Simulation summary

| Formula | Space group | System | Theory | Remark | Calculated band gap E_g [eV] |
|---|---|---|---|---|---|
| orthorhombic ZrFe6Si6 | Cmmm, No. 65 | +2.25% uniaxial strain along [1-100], other dimensions held | GGA-PBEsol | doubtful | 0.0 |
| Au3In4Sn2 | P-3m1 | P-3m1 order with 33% unlike pairs | GGA-PBEsol | - | 0.0 |